DFT results

According to r²SCAN, NaIn2BiI6 [R3, No. 146] has an E_f of -0.83 eV atom⁻¹.

At the HSE level, a neutral vacant scandium site (Va_Sc) (site 1 of 3) in Sc5As4Se [Immm, No. 71] (30-atom cell) shows a density of states N(E) averaged over approximately EF ± 0.4 eV of 0.083 states/eV per atom.